Cd2SeTe (P4/nmm) / r2SCAN meta-GGA / density ρ: 6.968 g/cm^3 / ⟨d_NN⟩: 2.826 Å / unit cell dimension a: 4.173 Å / unit-cell parameter c: 11.81 Å / average of the 6 shortest interatomic distances from the Cd site: 2.952 Å
rock-salt magnesium selenide (#225) / DFT (PBEsol) / unit cell dimension a: 5.447 Å / density ρ: 4.244 g/cm^3 / ⟨d_NN⟩: 2.724 Å / average nearest-neighbor distance around Se (CN = 6): 2.724 Å [experiment: a = 5.451 Å (NaCl type), density = 4.2 g/cm³ (rock salt)]